DFT results

We ran AM05 on perovskite KMgF3 (space group Pm-3m, #221) and found that its calculated maximum bandgap in the neighbourhood of the Fermi energy is 7.265 eV and its calculated E_gap (HOMO-LUMO) is 7.265 eV. When rucklidgeite (PbBi2Te4) is calculated with DFT-LDA, the calculated direct gap Eg,dir is 0.394 eV. We ran DFT (PBEsol) on the Al_Si defect in B2 RuSi (substitution level 1/16) and found that its substitutional energy is -0.43 eV. We ran MACE-MPA-0 (machine-learned potential) on the P_C defect in Zr4Al2CN (space group P-3m1, #164) (substitution level 1/4) and found that its substitutional energy is 0.37 eV.